DFT results

Crystal & Space group & Theory & Electronic density of states near the Fermi level (within about 0.2 eV) [states/eV per atom] \\
\hline
CuSnS$_{3}$ & #148 & r2SCAN+D3(BJ) & 0.647 \\